Compound  Symmetry  Case  Theory  Remark  Result
Ta diffusion along the Σ5 (310)[001] symmetric tilt grain boundary in fcc Cu  -  -  GGA-PBEsol  the same calculation in r2SCAN missed its lab check  migration energy of the Ta–vacancy pair on Cu sites along [001] 1.34 eV; migration energy of the Ta–vacancy pair on Cu sites along [1-30] 1.60 eV; migration activation energy E<sub>m</sub> of interstitial(cy) Ta parallel to [001] 1.52 eV; migration activation energy E<sub>m</sub> of interstitial(cy) Ta parallel to [1-30] 1.85 eV
a-HfO<sub>2</sub> with an OH site density of 6.7 sites/nm²  -  reaction O-H* + Hf(NMe2)4 → O-Hf(NMe2)3* + HNMe2 (Hf(NMe2)4 = tetrakis(dimethylamido)hafnium) at a full inhibitor layer of pivalic acid (bound by tBuCOOH + OH* → C5H9O2* + H2O; 3.3 per nm²), less one molecule per cell,, 10 Pa gas pressure, 1.19 nm² cell  transition-state theory on rev-vdW-DF2//r2SCAN+rVV10  not checked against measurements; one patch of a glass that a learned potential made; with estimated vibrations  Arrhenius parameter E<sub>a</sub> for the rate constant from the adsorbed state at 250 °C 1.01 eV; log10 of the surface reaction rate constant relative to the adsorbed state, k in s⁻¹, T = 250 °C -1.9; log10 of the reverse rate constant in s⁻¹ at 250 °C 10.3; log10 of the reaction probability at 250 °C -14.1
wurtzite GaN  P63mc  Si on N's site, in the growth that favours it most, with chemical potentials relative to the elements of -1.24 eV for Si and -1.3 eV for N  r2SCAN with HSE06 band edges  not checked against measurements  formation energy in the +2 charge state with the Fermi level at the valence band maximum 4.03 eV; formation energy in the +1 charge state with the Fermi level at the valence band maximum 4.76 eV; formation energy in the 0 charge state with the Fermi level at the valence band maximum 6.03 eV; formation energy in the -1 charge state with the Fermi level at the valence band maximum 7.86 eV; midgap formation energy 6.03 eV
dissociative electron attachment to gas-phase CF<sub>2</sub>=CH giving F⁻ + C<sub>2</sub>HF  -  parent molecule: 2,2-difluorovinyl radical  B2GP-PLYP-D3(BJ)//ωB97X-D3(BJ)  not checked against measurements  thermochemical threshold E<sub>th</sub>(0 K) -0.74 eV